{"compound": "Cl2CrF4La", "space_group": "I4/mmm", "method": "PBEsol+U", "V/N [A^3/atom]": 22.6}
{"compound": "K4Pd2H6BrCl", "space_group": "Imm2", "method": "r2SCAN", "V/N [A^3/atom]": 19.0}